First-principles data

trigonal TiSnPtS6 (P3m1, no. 156), at the lattice parameters of HfSnPtS6
functional: r²SCAN+D3(BJ)
remark: without LO-TO splitting
maximum zone-center phonon frequency (no LO-TO splitting): 367 cm^-1

tetragonal Ti3Fe2Zn (P4/mmm, no. 123)
functional: hybrid DFT (HSE06)
remark: without LO-TO splitting
maximum zone-center phonon frequency (no LO-TO splitting): 370 cm^-1

tetragonal YGaP2 (P-4m2, no. 115)
functional: PET-MAD-S 1.6 (machine-learned potential)
remark: without LO-TO splitting
maximum zone-center phonon frequency (no LO-TO splitting): 348 cm^-1

Si4GeC3 (P-43m), -0.8% biaxial strain in the (001) plane
functional: PET-MAD-S 1.6 (machine-learned potential)
remark: without LO-TO splitting
maximum zone-center phonon frequency (no LO-TO splitting): 713 cm^-1

tetragonal GdZn2Al2 (I4/mmm, no. 139)
functional: DFT (PBEsol)
remark: without LO-TO splitting
maximum zone-center phonon frequency (no LO-TO splitting): 300 cm^-1

orthorhombic VAg2 (Cmcm, no. 63)
functional: DFT (r2SCAN)
remark: not the ground state; doubtful; without LO-TO splitting
maximum zone-center phonon frequency (no LO-TO splitting): 219 cm^-1

orthorhombic ordered YHf0.5Ti1.5Ir2 (C222, no. 21), uniaxial ε_[100] = +1.6%, ε⊥ = 0
functional: DFT (r2SCAN)
remark: without LO-TO splitting
maximum zone-center phonon frequency (no LO-TO splitting): 315 cm^-1

tetragonal VMnIn (I4mm, no. 107)
functional: MACE-MPA-0 (machine-learned potential)
remark: without LO-TO splitting
maximum zone-center phonon frequency (no LO-TO splitting): 193 cm^-1